DFT results

compound; space group; functional; energy of formation [eV/atom]
tetragonal Hf2Zr2C; P4/mmm, no. 123; SCAN; -0.3
Na2AlInH8; Amm2; RPA@r2SCAN; -0.1
orthorhombic InPd2Ga; Cmcm, no. 63; PBEsol; -0.5
rhombohedral Hf2WAl3; R-3m, no. 166; SG4; -0.4
monoclinic Sr6SbAs2Br3; C2/m, no. 12; PET-OMat-S+D3(BJ) (machine-learned potential); -1.7
tetragonal ZrTiZn; I4mm, no. 107; PET-OMat-S (machine-learned potential); -0.2
hexagonal Hf2V3NbN6; P-6m2, no. 187; PET-OMAD-S (machine-learned potential); -1.4
hexagonal Rh2Sb; P63/mmc, no. 194; MACE-MPA-0 (machine-learned potential); 0.0